Calculated properties

O8P2SnTi [P21/m, no. 11] by r2SCAN shifted to the HSE06 gap => refractive index n (λ → ∞) 1.96, high-frequency relative permittivity 3.85, index of refraction n for 589 nm light 2.06, static electronic birefringence 0.125, birefringence value (Δn) at λ = 589 nm 0.170, reciprocal dispersive power 11
InAsO4·H2O [P-1, no. 2] by r2SCAN shifted to the HSE06 gap => optical absorption edge at 1 μm⁻¹ (direct transitions only) 4.99 eV, calculated optical absorption onset relative to Eg 0.63 eV, optical absorption edge at 10 μm⁻¹ (direct transitions only) 5.83 eV, direct optical absorption coefficient α at λ = 589 nm 0.00 per μm, ideal PCE at 0.5 μm absorber thickness (direct transitions only) 0.0 %
MgHfO3 [R-3] by r2SCAN shifted to the HSE06 gap => refractive index for 589 nm light polarised normal to the c axis 1.95, real part of the refractive index for E ∥ c at 589 nm 1.86
FeGdO6Te [P-31c, no. 163] by r2SCAN+U => nearest-neighbour bond length d(Te–O) 1.93 angstrom, nearest-neighbour bond length d(Fe–O) 2.02 angstrom, nearest-neighbour bond length d(Gd–O) 2.34 angstrom
Au2NY6 [P21/c, no. 14] by r2SCAN => average partial charge on yttrium by Bader partitioning 1.45 e, average partial charge on gold by Bader partitioning -3.01 e, average partial charge on nitrogen by Bader partitioning -2.06 e
La2Sn4Y3 [P21/c, no. 14] by r2SCAN => average QTAIM atomic volume of La 26.0 Å³, average QTAIM atomic volume of Y 18.2 Å³, average QTAIM atomic volume of Sn 41.2 Å³
Pr2Be2SiO7 [P-421m] by r2SCAN => electron eff. mass (ab plane) 0.86 mₑ, electron effective mass along the c axis 1.0 mₑ
Ta3PtN [Cmcm] by r2SCAN => ωp 3.45 eV, Fermi-surface rms average of vF 3.50 ×10⁵ m/s, figure of merit ρ0λ 15.4 ×10⁻¹⁶ Ω m², minimum plasma frequency 2.98 eV, Drude plasma energy (maximum over directions) 4.14 eV, resistivity–mean free path product along the best axis 11.2 ×10⁻¹⁶ Ω m²
C16H34N6O4S2 [P-1, no. 2] by r2SCAN+rVV10 => CBM effective mass 2.30 mₑ
BCl3 [P63/m] by r2SCAN+rVV10 => effective mass of holes in the a–b plane 2.5 mₑ
B2BiLuO6 [R-3, no. 148] by r2SCAN => Vzz(O) -5.93 ×10²¹ V/m², O-site field-gradient asymmetry parameter 0.73, magnitude of e²qQ/h at the O site 3.67 MHz, highest pure quadrupole resonance frequency of oxygen 1.01 MHz
C18H20O [P-1, no. 2] by r2SCAN+rVV10 => mh* (8° from a) 12 mₑ, effective mass of holes at 20° to the b-axis 23 mₑ, mh at 17° to the (001) plane normal 31 mₑ
Fe [Cmcm, no. 63] by r2SCAN => dNN(Fe–Fe) 2.41 angstrom
InNi4Pd [F-43m, no. 216] by r2SCAN => magnetization 0.26 T, spin polarisation at the Fermi level -42 %
F2O4Rb5Ru [Amm2, no. 38] by r2SCAN shifted to the HSE06 gap => calculated optical absorption onset relative to Eg 0.91 eV, optical absorption edge at 10 μm⁻¹ (direct transitions only) 3.19 eV, direct optical absorption coefficient α at λ = 589 nm 0.00 per μm, ideal PCE at 0.5 μm absorber thickness (direct transitions only) 4.5 %
AgCl5FeRb [C2/c, no. 15] by HSE06 => calculated band gap Eg 1.9 eV
Cr2O8SrY [F222, no. 22] by r2SCAN+U => m*_DOS (electrons) 2.4 mₑ, effective conduction band density of states (300 K) 9.1e+19 per cm³, ΔE to next CB (same spin) 0.20 eV, absolute energy difference between the majority- and minority-spin conduction band edges 0.17 eV, hole effective mass mp* 8.6 mₑ, hole density-of-states effective mass 12 mₑ
ordered Sr0.5Ca0.5GaSn [P63/mmc, no. 194] by r2SCAN => electronic density of states N(EF) with SO coupling 0.24 per eV per atom
AsN4Ti6 [Cmcm, no. 63] by r2SCAN => real part of the dielectric function at 633 nm -6.7, imaginary permittivity ε″ at 633 nm 21
ordered TiGe0.5Si0.5 [Amm2, no. 38] by r2SCAN => free-carrier plasma energy without interband screening 2.65 eV, lowest unscreened intraband plasma energy over electric-field directions 2.52 eV, energy of the lowest-lying plasmon 19.03 eV, absorptance averaged over the solar spectrum in the opaque limit 46 %, visible light transmittance of a 10 nm film 26 %, width of the energy range where the principal components of Re ε differ in sign 0.00 eV
F3Lu [Pm-3m, no. 221] by r2SCAN shifted to the HSE06 gap => optical absorption edge at 10 μm⁻¹ (direct transitions only) 10.63 eV, direct optical absorption coefficient α at λ = 589 nm 0.00 per μm, ideal PCE at 0.5 μm absorber thickness (direct transitions only) 0.0 %
Cl8SnY2 [C2/m, no. 12] by HSE06 => calculated smallest direct gap 3.68 eV, calculated SOC-corrected band gap 3.43 eV, calculated spin-orbit-corrected direct band-gap energy 3.65 eV
Ni2CrSnO6 [R3] by r2SCAN+U => modulus of elasticity in shear 91.1 GPa, Young's modulus 238 GPa, negative ratio of transverse to axial strain 0.31, ρ_calc 6.23 g cm⁻³, bulk modulus −V(∂P/∂V) 206 GPa, elastic anisotropy (universal index) 0.05
Br6NpRb2Tl [P21/c, no. 14] by r2SCAN+U => E above hull 22 meV atom⁻¹, ρ_calc 4.56 g cm⁻³